{"compound": "(101) surface of α-cristobalite SiO2 with a single-silanol density of 4.9 nm⁻²", "system": "O atom (in CH3AlClO3; bonded to 2 O) of the adsorbed product of the step O-AlMeCl* + O3 → O-AlCl(CH2-OOOH)* (earlier: AlMe2Cl monomer binds at O-H and loses Me as CH4), surface coverage 0.61 nm⁻²", "method": "PBEsol ΔSCF on r²SCAN+rVV10 geometries", "remark": "its lab check passed, but had no case like this; the product may have lower forms; less sure, as electrons probably drifted into a level that the hole pulls down", "EB(O 1s) (adsorbate-free surface E_vac = 0, calibrated to one experimental line) [eV]": 540.99, "EB(O 1s) − EB(substrate O 1s) [eV]": 3.05}